Relaxed structures from a DFT study of C on Sb's site in GaAlSb2 (P-4m2)

They can include metastable forms and reference structures, such as a clean host or a free molecule. Learned potentials proposed many of the starting structures, and made any amorphous part.

A periodic cell (Al12CGa12Sb23, charge -1), relaxed in r2SCAN+rVV10:
48
Lattice="-4.3383 -8.6766 -6.1288 4.3383 -8.6766 6.1288 -8.6766 4.3383 6.1288" pbc="T T T"
Al -5.996 -6.504 -3.409
Al -2.644 -6.523 -3.421
Al -2.179 -10.895 -3.022
Sb -6.446 -8.579 -1.658
Sb -2.236 -8.606 -1.655
Sb -6.448 -4.438 -1.655
Sb -2.237 -4.427 -1.654
Sb -2.064 -13.059 -1.412
Ga -0.053 -8.713 -0.059
Ga -8.629 -8.637 -0.076
Ga -8.639 -4.356 -0.087
Ga -0.052 -4.306 -0.058
Ga -4.343 -8.704 -0.033
Ga -4.356 -4.342 -0.025
Ga 0.009 -16.893 0.356
Ga 0.018 -13.478 0.36
Sb -4.304 -10.857 1.525
Sb 0.049 -10.947 1.514
Sb -8.696 -6.503 1.505
Sb -4.377 -6.535 1.524
Sb -0.002 -6.509 1.498
Sb -8.828 -2.209 1.506
Sb -4.382 -2.17 1.517
Sb -0.014 -2.068 1.503
C 0.015 -15.188 1.561
Al -2.183 -6.507 3.05
Al -6.607 -2.181 3.035
Al -6.473 -10.848 3.09
Al -2.114 -10.849 3.075
Al 2.206 -10.789 3.142
Al -6.558 -6.571 3.111
Al -2.183 -2.162 3.067
Sb -2.163 -8.668 4.61
Sb -6.515 -4.351 4.591
Sb -2.165 -4.341 4.604
Sb -6.514 0.001 4.574
Sb -6.599 -12.961 4.709
Sb -6.598 -8.738 4.715
Sb 2.262 -8.595 4.723
Ga -4.348 -8.695 6.134
Ga 0.022 -4.367 6.133
Ga -4.338 -4.337 6.144
Ga 0.006 -8.626 6.157
Sb -4.299 -2.13 7.629
Sb -4.296 -6.51 7.679
Sb 0.157 -6.482 7.73
Al -2.11 -6.447 9.245
Al -6.492 -2.147 9.203

A periodic cell (Al12CGa12Sb23, charge +1), relaxed in r2SCAN+rVV10 with forces of up to 0.24 eV/Å left:
48
Lattice="-4.3383 -8.6766 -6.1288 4.3383 -8.6766 6.1288 -8.6766 4.3383 6.1288" pbc="T T T"
C -4.358 -7.569 -4.21
Al -2.646 -6.929 -3.385
Al -6.023 -6.885 -3.307
Al -2.167 -10.7 -2.981
Sb -2.348 -4.531 -1.814
Sb -6.38 -4.563 -1.723
Sb -2.218 -12.977 -1.547
Sb -6.609 -8.666 -1.409
Sb -2.138 -8.614 -1.39
Ga -8.567 -4.379 -0.146
Ga -4.377 -8.696 0.028
Ga -4.346 -4.355 -0.049
Ga -4.329 -13.042 0.079
Ga -8.763 -8.645 0.101
Sb -4.296 -10.846 1.54
Sb -4.353 -6.502 1.513
Sb -8.738 -6.443 1.527
Sb -8.859 -2.269 1.472
Sb -4.379 -2.19 1.503
Sb 0.069 -10.701 1.594
Sb -0.015 -6.397 1.598
Sb -0.045 -1.361 1.829
Al -6.487 -10.847 3.027
Al -6.538 -6.458 3.027
Al -6.622 -2.177 2.991
Al -2.14 -10.924 3.092
Al -2.227 -6.546 3.096
Al -2.251 -2.111 3.155
Sb -6.508 -12.955 4.61
Sb -6.443 -8.662 4.559
Sb -2.175 -8.738 4.62
Sb 2.168 -8.635 4.64
Sb -2.11 -4.353 4.597
Sb -6.498 -4.3 4.586
Sb -6.501 0.029 4.554
Ga -8.802 -0.374 5.715
Ga -8.655 -8.186 5.843
Ga -8.678 -12.479 6.104
Ga -4.306 -4.323 6.083
Ga -4.332 -8.717 6.173
Ga -0.023 -8.66 6.164
Ga -8.615 -4.198 6.154
Sb -4.251 -6.495 7.613
Sb -4.335 -2.184 7.648
Sb 0.202 -6.537 7.715
Al -6.375 -6.496 9.217
Al -2.085 -6.444 9.174
Al -6.471 -2.157 9.197

A periodic cell (Al24CGa24Sb47, charge -1), relaxed in r2SCAN+rVV10:
96
Lattice="8.6766 0 -12.2576 4.3383 13.0149 -6.1288 8.6766 4.3383 12.2576" pbc="T T T"
Al 10.834 6.445 -15.27
Al 10.86 10.852 -15.306
Sb 10.911 13.109 -13.896
Sb 15.127 13.126 -13.889
Sb 10.846 8.663 -13.775
Ga 13.022 8.661 -12.251
Ga 13.017 13.008 -12.294
Ga 8.672 8.601 -12.23
Ga 8.677 0.48 -11.913
Ga 8.678 3.856 -11.917
C 8.679 2.17 -10.695
Sb 8.685 6.36 -10.744
Sb 13.027 6.488 -10.731
Sb 13.014 10.849 -10.746
Sb 8.675 10.852 -10.744
Sb 17.38 15.211 -10.703
Al 7.01 2.17 -9.538
Al 10.35 2.167 -9.544
Al 6.537 6.508 -9.179
Al 10.841 6.487 -9.183
Al 10.845 10.846 -9.197
Al 15.184 10.853 -9.201
Al 6.494 10.913 -9.145
Sb 10.784 4.234 -7.772
Sb 6.581 4.251 -7.771
Sb 10.849 8.673 -7.655
Sb 15.193 8.68 -7.657
Sb 6.509 8.698 -7.648
Sb 10.848 13.009 -7.64
Sb 15.186 13.015 -7.64
Sb 6.418 13.081 -7.545
Ga 4.396 0.025 -6.193
Ga 4.399 4.331 -6.202
Ga 8.684 4.347 -6.165
Ga 12.957 4.293 -6.202
Ga 8.681 8.688 -6.12
Ga 13.02 8.671 -6.125
Ga 4.335 8.764 -6.105
Ga 8.659 13.046 -6.133
Ga 13.02 12.999 -6.101
Ga 17.354 13.024 -6.104
Sb 4.354 2.177 -4.621
Sb 8.689 2.169 -4.628
Sb 4.335 6.511 -4.618
Sb 8.673 6.502 -4.615
Sb 12.995 6.468 -4.647
Sb 13.053 10.818 -4.56
Sb 17.362 10.836 -4.59
Sb 8.669 10.863 -4.603
Sb 4.338 10.998 -4.608
Sb 12.954 15.182 -4.59
Sb 17.348 15.204 -4.594
Al 6.53 2.164 -3.069
Al 10.847 2.173 -3.062
Al 6.503 6.502 -3.07
Al 10.843 6.504 -3.073
Al 15.156 6.496 -3.061
Al 10.846 10.845 -3.064
Al 15.158 15.177 -3.066
Al 2.19 2.168 -3.047
Al 15.232 10.781 -2.985
Al 6.493 10.87 -3.046
Sb 6.506 4.333 -1.52
Sb 10.854 4.341 -1.516
Sb 6.512 8.677 -1.528
Sb 10.859 8.673 -1.525
Sb 10.836 13.024 -1.525
Sb 15.18 13.003 -1.512
Sb 2.083 4.272 -1.418
Sb 15.276 4.414 -1.409
Sb 15.276 8.594 -1.419
Ga 8.627 13.085 -0.053
Ga 4.324 4.305 -0.004
Ga 8.681 4.338 0.005
Ga 13.033 4.375 0.003
Ga 8.687 8.68 -0.004
Ga 13.037 8.652 -0.005
Ga 13.006 13.018 0.018
Sb 8.747 6.513 1.532
Sb 13.033 10.836 1.524
Sb 8.656 10.889 1.479
Sb 13.02 15.199 1.537
Sb 4.165 2.168 1.553
Sb 13.197 6.515 1.556
Al 10.839 10.879 3.036
Al 6.398 2.17 3.053
Al 6.541 6.511 3.051
Al 10.961 6.518 3.053
Al 10.886 15.256 3.134
Sb 6.501 4.339 4.594
Sb 10.855 4.345 4.595
Sb 10.855 8.697 4.584
Sb 10.843 13.036 4.612
Ga 8.678 4.348 6.127
Ga 8.688 8.668 6.131
Sb 8.678 6.506 7.669

A periodic cell (Al12CGa12Sb23, charge -1), relaxed in HSE06 with forces of up to 0.11 eV/Å left:
48
Lattice="-4.3383 -8.6766 -6.1288 4.3383 -8.6766 6.1288 -8.6766 4.3383 6.1288" pbc="T T T"
Al -5.997 -6.502 -3.406
Al -2.645 -6.522 -3.42
Al -2.177 -10.895 -3.024
Sb -6.441 -8.59 -1.657
Sb -2.238 -8.613 -1.654
Sb -6.444 -4.427 -1.652
Sb -2.24 -4.419 -1.65
Sb -2.072 -13.06 -1.42
Ga -0.052 -8.711 -0.058
Ga -8.63 -8.64 -0.074
Ga -8.639 -4.358 -0.082
Ga -0.051 -4.308 -0.059
Ga -4.343 -8.701 -0.028
Ga -4.356 -4.344 -0.016
Ga 0.011 -16.893 0.358
Ga 0.017 -13.477 0.36
Sb -4.308 -10.854 1.528
Sb 0.045 -10.939 1.521
Sb -8.691 -6.508 1.51
Sb -4.375 -6.536 1.535
Sb -0.001 -6.508 1.503
Sb -8.823 -2.206 1.502
Sb -4.384 -2.169 1.52
Sb -0.014 -2.075 1.512
C 0.013 -15.187 1.564
Al -6.607 -2.18 3.035
Al -6.477 -10.845 3.085
Al -2.118 -10.848 3.071
Al 2.207 -10.791 3.136
Al -6.557 -6.568 3.113
Al -2.18 -6.509 3.051
Al -2.183 -2.164 3.064
Sb -2.163 -8.67 4.605
Sb -6.515 -4.349 4.587
Sb -2.165 -4.341 4.598
Sb -6.514 0 4.572
Sb -6.587 -12.958 4.697
Sb -6.589 -8.739 4.708
Sb 2.258 -8.599 4.715
Ga -4.346 -8.691 6.136
Ga 0.019 -4.365 6.134
Ga -4.337 -4.336 6.141
Ga 0.004 -8.628 6.155
Sb -4.305 -2.134 7.629
Sb -4.293 -6.505 7.681
Sb 0.153 -6.483 7.724
Al -2.109 -6.451 9.245
Al -6.494 -2.148 9.203

A periodic cell (Al12CGa12Sb23, net moment 1 μB), relaxed in HSE06:
48
Lattice="-4.3383 -8.6766 -6.1288 4.3383 -8.6766 6.1288 -8.6766 4.3383 6.1288" pbc="T T T"
Al -5.997 -6.501 -3.413
Al -2.646 -6.522 -3.427
Al -2.181 -10.901 -3.035
Sb -6.447 -8.586 -1.65
Sb -2.233 -8.611 -1.646
Sb -6.447 -4.433 -1.644
Sb -2.236 -4.424 -1.645
Sb -2.072 -13.063 -1.407
Ga -0.048 -8.71 -0.06
Ga -8.634 -8.638 -0.086
Ga -8.638 -4.356 -0.09
Ga -0.049 -4.311 -0.064
Ga -4.341 -8.7 -0.041
Ga -4.352 -4.346 -0.027
Ga 0.012 -16.888 0.353
Ga 0.018 -13.481 0.357
Sb -4.31 -10.853 1.539
Sb 0.045 -10.935 1.523
Sb -8.691 -6.508 1.518
Sb -4.373 -6.537 1.544
Sb 0 -6.508 1.507
Sb -8.829 -2.209 1.512
Sb -4.387 -2.169 1.525
Sb -0.015 -2.081 1.51
C 0.011 -15.188 1.565
Al -2.175 -6.51 3.044
Al -6.61 -2.181 3.028
Al -6.481 -10.844 3.08
Al -2.115 -10.848 3.065
Al 2.205 -10.785 3.129
Al -6.554 -6.574 3.111
Al -2.183 -2.164 3.051
Sb -2.163 -8.671 4.615
Sb -6.516 -4.348 4.593
Sb -2.166 -4.339 4.604
Sb -6.516 0 4.575
Sb -6.588 -12.956 4.707
Sb -6.59 -8.743 4.72
Sb 2.26 -8.595 4.726
Ga -4.345 -8.692 6.13
Ga 0.007 -8.622 6.147
Ga 0.018 -4.366 6.125
Ga -4.339 -4.338 6.13
Sb -4.308 -2.132 7.635
Sb -4.292 -6.505 7.69
Sb 0.156 -6.481 7.737
Al -2.106 -6.445 9.242
Al -6.494 -2.148 9.193

A periodic cell (Al12CGa12Sb23, charge +1), relaxed in HSE06 with forces of up to 0.18 eV/Å left:
48
Lattice="-4.3383 -8.6766 -6.1288 4.3383 -8.6766 6.1288 -8.6766 4.3383 6.1288" pbc="T T T"
C -4.357 -7.552 -4.215
Al -2.642 -6.93 -3.383
Al -6.027 -6.888 -3.308
Al -2.15 -10.693 -2.972
Sb -2.354 -4.534 -1.816
Sb -6.386 -4.573 -1.729
Sb -2.225 -12.976 -1.56
Sb -6.602 -8.662 -1.411
Sb -2.143 -8.609 -1.392
Ga -8.567 -4.378 -0.146
Ga -4.354 -4.349 -0.051
Ga -4.376 -8.704 0.033
Ga -4.335 -13.046 0.073
Ga -8.76 -8.64 0.093
Sb -4.293 -10.858 1.549
Sb -4.358 -6.5 1.508
Sb -8.728 -6.442 1.53
Sb -8.858 -2.271 1.477
Sb -4.379 -2.189 1.514
Sb 0.066 -10.7 1.609
Sb -0.02 -6.419 1.599
Sb -0.039 -1.343 1.869
Al -6.487 -10.848 3.028
Al -6.535 -6.457 3.031
Al -6.623 -2.179 2.991
Al -2.142 -10.928 3.103
Al -2.235 -6.539 3.095
Al -2.257 -2.102 3.165
Sb -6.496 0.027 4.54
Sb -6.506 -12.952 4.61
Sb -6.437 -8.662 4.552
Sb -2.168 -8.732 4.609
Sb 2.167 -8.63 4.638
Sb -6.494 -4.3 4.582
Sb -2.12 -4.349 4.591
Ga -8.798 -0.417 5.691
Ga -8.655 -8.143 5.813
Ga -8.676 -12.481 6.111
Ga -4.309 -4.326 6.091
Ga -8.617 -4.214 6.147
Ga -4.325 -8.723 6.172
Ga -0.023 -8.661 6.166
Sb -4.256 -6.504 7.621
Sb -4.332 -2.177 7.646
Sb 0.199 -6.535 7.719
Al -6.377 -6.497 9.225
Al -2.087 -6.44 9.175
Al -6.471 -2.159 9.193

A periodic cell (Al12CGa12Sb23, charge -1), relaxed in DD-RSH-CAM with forces of up to 0.11 eV/Å left:
48
Lattice="-4.3383 -8.6766 -6.1288 4.3383 -8.6766 6.1288 -8.6766 4.3383 6.1288" pbc="T T T"
Al -5.994 -6.502 -3.406
Al -2.647 -6.522 -3.42
Al -2.18 -10.894 -3.024
Sb -6.442 -8.586 -1.665
Sb -2.237 -8.609 -1.662
Sb -6.444 -4.43 -1.659
Sb -2.238 -4.424 -1.659
Sb -2.067 -13.057 -1.424
Ga -0.053 -8.711 -0.058
Ga -8.629 -8.639 -0.075
Ga -8.638 -4.358 -0.085
Ga -0.052 -4.309 -0.06
Ga -4.342 -8.702 -0.029
Ga -4.355 -4.344 -0.016
Ga 0.01 -16.893 0.362
Ga 0.017 -13.477 0.364
Sb -4.307 -10.855 1.535
Sb 0.048 -10.939 1.52
Sb -8.694 -6.506 1.515
Sb -4.377 -6.537 1.54
Sb 0.001 -6.508 1.507
Sb -8.828 -2.208 1.51
Sb -4.386 -2.168 1.526
Sb -0.014 -2.075 1.511
C 0.013 -15.187 1.573
Al -2.18 -6.508 3.049
Al -6.61 -2.18 3.034
Al -6.476 -10.846 3.087
Al -2.114 -10.849 3.07
Al 2.206 -10.792 3.137
Al -6.559 -6.569 3.113
Al -2.183 -2.163 3.063
Sb -2.163 -8.67 4.598
Sb -6.515 -4.348 4.582
Sb -2.165 -4.34 4.591
Sb -6.514 -0.001 4.566
Sb -6.593 -12.961 4.695
Sb -6.594 -8.737 4.705
Sb 2.262 -8.6 4.711
Ga -4.346 -8.692 6.136
Ga 0.02 -4.367 6.133
Ga -4.338 -4.335 6.142
Ga 0.005 -8.626 6.155
Sb -4.304 -2.132 7.637
Sb -4.292 -6.506 7.688
Sb 0.157 -6.483 7.735
Al -2.107 -6.45 9.245
Al -6.494 -2.148 9.205

A periodic cell (Al12CGa12Sb23, net moment 1 μB), relaxed in DD-RSH-CAM with forces of up to 0.14 eV/Å left:
48
Lattice="-4.3383 -8.6766 -6.1288 4.3383 -8.6766 6.1288 -8.6766 4.3383 6.1288" pbc="T T T"
Al -5.996 -6.501 -3.416
Al -2.645 -6.524 -3.431
Al -2.182 -10.901 -3.031
Sb -6.451 -8.575 -1.665
Sb -2.228 -8.602 -1.661
Sb -6.447 -4.442 -1.659
Sb -2.234 -4.433 -1.663
Sb -2.064 -13.061 -1.412
Ga -0.049 -8.716 -0.059
Ga -8.633 -8.638 -0.084
Ga -8.64 -4.353 -0.096
Ga -0.052 -4.305 -0.064
Ga -4.341 -8.701 -0.047
Ga -4.351 -4.349 -0.031
Ga 0.011 -16.891 0.355
Ga 0.02 -13.479 0.356
Sb -4.306 -10.853 1.546
Sb 0.049 -10.944 1.533
Sb -8.698 -6.502 1.524
Sb 0 -6.506 1.512
Sb -8.831 -2.213 1.53
Sb -4.385 -2.168 1.531
Sb -0.018 -2.073 1.52
C 0.012 -15.187 1.573
Sb -4.376 -6.539 1.551
Al -2.176 -6.508 3.041
Al -6.607 -2.181 3.027
Al -6.475 -10.846 3.083
Al -2.113 -10.849 3.068
Al 2.206 -10.784 3.135
Al -6.558 -6.577 3.106
Al -2.186 -2.163 3.056
Sb -2.164 -8.668 4.604
Sb -6.517 -4.351 4.581
Sb -2.164 -4.34 4.599
Sb -6.515 0.001 4.566
Sb -6.6 -12.958 4.703
Sb -6.593 -8.742 4.712
Sb 2.265 -8.592 4.721
Ga -4.346 -8.697 6.131
Ga 0.007 -8.617 6.149
Ga 0.022 -4.37 6.128
Ga -4.34 -4.337 6.133
Sb -4.304 -2.13 7.649
Sb -4.295 -6.508 7.699
Sb 0.159 -6.481 7.76
Al -2.109 -6.442 9.241
Al -6.494 -2.147 9.193

A periodic cell (Al12CGa12Sb23, charge +1), relaxed in DD-RSH-CAM with forces of up to 0.18 eV/Å left:
48
Lattice="-4.3383 -8.6766 -6.1288 4.3383 -8.6766 6.1288 -8.6766 4.3383 6.1288" pbc="T T T"
C -4.357 -7.55 -4.216
Al -2.646 -6.93 -3.388
Al -6.023 -6.888 -3.313
Al -2.158 -10.696 -2.974
Sb -2.353 -4.54 -1.828
Sb -6.381 -4.581 -1.741
Sb -2.225 -12.98 -1.564
Sb -6.609 -8.659 -1.418
Sb -2.137 -8.606 -1.396
Ga -8.558 -4.377 -0.15
Ga -4.35 -4.347 -0.053
Ga -4.377 -8.704 0.028
Ga -4.334 -13.049 0.076
Ga -8.767 -8.639 0.098
Sb -4.358 -6.499 1.512
Sb -8.732 -6.437 1.537
Sb -8.866 -2.274 1.484
Sb -4.381 -2.189 1.521
Sb -4.292 -10.857 1.554
Sb 0.068 -10.707 1.619
Sb -0.02 -6.402 1.608
Sb -0.041 -1.344 1.854
Al -6.485 -10.85 3.028
Al -6.537 -6.46 3.031
Al -6.628 -2.176 2.989
Al -2.141 -10.932 3.105
Al -2.235 -6.542 3.094
Al -2.252 -2.104 3.159
Sb -6.438 -8.666 4.55
Sb -6.501 0.03 4.536
Sb -6.502 -12.954 4.606
Sb -2.169 -8.735 4.604
Sb 2.163 -8.635 4.633
Sb -6.494 -4.3 4.574
Sb -2.115 -4.349 4.581
Ga -8.804 -0.377 5.71
Ga -8.656 -8.172 5.834
Ga -8.677 -12.47 6.099
Ga -4.306 -4.327 6.087
Ga -4.325 -8.725 6.175
Ga -0.025 -8.659 6.169
Ga -8.611 -4.209 6.156
Sb -4.252 -6.503 7.626
Sb 0.205 -6.535 7.731
Sb -4.332 -2.18 7.652
Al -6.372 -6.501 9.227
Al -2.083 -6.44 9.175
Al -6.471 -2.161 9.194
